Simulation summary

Zr₃(AsO₄)₄(O₂)₂ (P-1) by r2SCAN → per-atom electron population of the occupied Zr(4d) states 1.7, centroid of the occupied Zr 4d PDOS (E_VBM = 0) -3.13 eV, per-atom electron population of the occupied As(4s) states 0.5, centroid of the occupied As 4s PDOS (E_VBM = 0) -8.10 eV, per-atom electron population of the occupied As(4p) states 1.1, centroid of the occupied As 4p PDOS (E_VBM = 0) -4.42 eV
phosphorus (P) (Amm2) by r²SCAN+rVV10 → n-type DOS effective mass 0.68 m0, electron effective density of states (Nc) at 300 K 1.4e+19 per cm³, energy separation between the two lowest conduction bands 0.39 eV, effective hole mass 0.78 m0, density-of-states mass md* for holes 1.5 m0, valence band effective density of states Nv at 300 K 4.6e+19 per cm³ [expt.: P (black phosphorus, Cmce): hole mass = 0.238 m_e (single crystal, cyclotron mass, field perpendicular to ac plane, 10.4 meV, cyclotron resonance)]
K₃Sm₂AcSe₆ (potassium samarium actinium selenide) (C2/m) by r²SCAN+rVV10 → energy separation between the two highest valence bands 0.00 eV
beta-CsBiS₂ by r²SCAN+rVV10 → B/G 2.09, speed of longitudinal sound waves 2.66 km/s, shear wave velocity 1.44 km/s, average sound velocity 1.60 km/s, TD 149 K, theoretical minimum κL 0.30 W/m-K
Cs₂K₃NaBr₆ (cesium potassium sodium bromide) (C2/m) by r²SCAN+rVV10 → mean Bader basin volume V_Bader of Cs 39.0 Å3, mean Bader basin volume V_Bader of K 22.8 Å3, mean Bader basin volume V_Bader of Na 11.3 Å3, mean Bader basin volume V_Bader of Br 48.2 Å3
Y-Pd-Sn compound YPd₆Sn₄ (P-6m2) by r2SCAN → interband contribution to ε2 at 0.5 eV 72, interband contribution to ε2 at 0.75 eV 53, interband contribution to ε2 at 1 eV 36, interband contribution to ε2 at 1.25 eV 26, interband contribution to ε2 at 1.5 eV 19, interband contribution to ε2 at 2 eV 19
La₂MgPd₃Sb₄ (lanthanum magnesium palladium antimonide) (P-4m2) by r2SCAN → free-carrier plasma energy without interband screening 3.12 eV, smallest eigenvalue of the unscreened plasma frequency tensor 1.03 eV, position of the lowest plasmon resonance 13.61 eV, αs (opaque sample) 50 %, light transmittance τv of a 10 nm layer 26 %, spectral extent of optical hyperbolicity 0.12 eV
LaAg(SeO4)2 (P-1) by r2SCAN → effective mass of electrons 0.52 m0